We ran a collision-limit estimate on PBE0-D3(BJ) on the gas-phase reaction HfCpMe3 → HfCpMe2 + Me (remark: not checked against measurements) and found that its upper-limit estimate of log10(k$_{∞}$ / s⁻¹) at T = 200 °C is -15.8, its upper-limit estimate of log10(k$_{∞}$ / s⁻¹) at T = 300 °C is -9.7 and its upper-limit estimate of log10(k$_{∞}$ / s⁻¹) at T = 400 °C is -5.5.